Computed values

Within DFT-HSE06, a vacancy of N in h-BN [P63/mmc] (at the measured lattice, charge 0, spin 1/2, about Cs symmetry, nucleus: N with 3 B at 1.44 to 1.46 Å, 1.44 Å from the atom with the most spin, mean of 2 alike) is found to have a l = 1 component of the spin population in the atom's PAW sphere of 0.001 electrons. Within DFT-HSE06, C on Si's site next to Ge on Si's site in α-quartz SiO2 [P3221] (charge -1, spin 1/2, about C1 symmetry, nucleus: O with 1 C at 1.32 Å and 1 Ge at 2.00 Å, 2.0 Å from the atom with the most spin) (remark: this charge is never the stable one) is found to have a l = 1 component of the spin population in the atom's PAW sphere of 0.154 electrons. Within DFT-HSE06, Fe on Si's site in Si2N2O [Cmc21] (charge +1, spin 3/2, about C1 symmetry, nucleus: N with 2 Si at 1.76 to 1.77 Å and 1 Fe at 1.79 Å, 1.79 Å from the atom with the most spin) (remark: the ground state is unsure) is found to have a l = 1 component of the spin population in the atom's PAW sphere of -0.149 electrons. Na on In's site in bixbyite In2O3 [Ia-3] (charge -1, spin 1/2, on the In site with 6 O at a mean 2.18 Å, about C1 symmetry, nucleus: O with 4 In at 2.13 to 2.25 Å, 2.69 Å from the atom with the most spin) was studied in DFT-HSE06 (remark: this charge is never the stable one), where its l = 1 component of the spin population in the atom's PAW sphere equals 0.055 electrons. The vacancy–tin complex (VZn–SnZn) in zincite (zinc oxide) (charge +2, spin 1, about Cs symmetry, nucleus: O with 4 Zn at 1.95 to 1.99 Å, 3.0 Å from the atom with the most spin, mean of 2 alike) was studied in DFT-HSE06, where its l = 1 component of the spin population in the atom's PAW sphere equals 0.033 electrons. An oxygen divacancy (VO–VO) in zircon-type hafnium silicate (charge -3, spin 1/2, about C1 symmetry, nucleus: O with 1 Si at 1.62 Å and 2 Hf at 2.09 to 2.26 Å, 2.26 Å from the atom with the most spin) was studied in DFT-HSE06, where its l = 1 component of the spin population in the atom's PAW sphere equals 0.015 electrons. B on Si's site next to N on Si's site in diamond cubic Si [Fd-3m] (charge -1, spin 1/2, about C3v symmetry, nucleus: N with 3 Si at 1.83 to 1.84 Å, part of the defect, 3.48 Å from the atom with the most spin) was studied in DFT-HSE06 (remark: sensitive to the k-mesh), where its l = 1 component of the spin population in the atom's PAW sphere equals 0.003 electrons. An aluminum atom occupying a hafnium lattice site (AlHf) in ordered Hf0.5Zr0.5O2 [Pc] (polar orthorhombic phase, Hf and Zr in alternate (001) planes, charge +1, spin 1, about C1 symmetry, nucleus: O with 2 Zr at 2.04 to 2.16 Å and 1 Hf at 2.05 Å, 2.72 Å from the atom with the most spin) was studied in DFT-HSE06 (remark: a lower, rearranged state exists), where its l = 1 component of the spin population in the atom's PAW sphere equals 0.036 electrons.